A Zn atom (bonded to 4 O; 3.20 Å from the defect) at an O vacancy holding one H (charge +1; as H on metal; the missing O was bonded to 1 In and 2 Ga; nearest metals Ga at 1.8 Å, Ga at 2.0 Å, In at 2.5 Å, In at 3.2 Å and Zn at 3.2 Å) in amorphous InGaZnO4 (cooled at 270 K/ps) was studied in r²SCAN (remark: such values missed their lab check; a learned potential made the glass; includes a lasting rearrangement of the glass), where its quadrupole coupling C_Q of ⁶⁷Zn equals -23.8 MHz and its field-gradient asymmetry η equals 0.60.